First-principles data

monoclinic NaLi3S6 (space group Cm) | DFT-PBEsol | mean distance from Na to its 8 nearest neighbours 2.993 Å | mean distance from Li to its 8 nearest neighbours 2.845 Å